Computed values

Q: What does DFT (r2SCAN) give for nitrogen interstitial close to the SiO2/Si3N4 interface (1.2 Å into the amorphous SiO2 from interface 1, bonded to 1 N at charge +3, bonded to 3 Si at charge -3, Fermi level at the VBM of amorphous Si3N4, against N2 molecules) (remark: one site in one model; its rebonding leaves an atom further out short of a bond; not converged with the cell's size; not checked against measurements)?
A: The defect formation energy in charge state +2 is 2.92 eV.

Q: What does RPBE//rev-vdW-DF2 give for SiH3SiH2SiH2 adsorbed on Co/Si-terminated CoSi(100) precovered with 4.3 PF3 per nm² (1.17 nm² cell) (remark: the same calculation in rev-vdW-DF2 missed its lab check on clean surfaces; an adsorbed state may be short-lived)?
A: The formation energy w.r.t. SiH4(g) + H2(g) is 0.49 eV.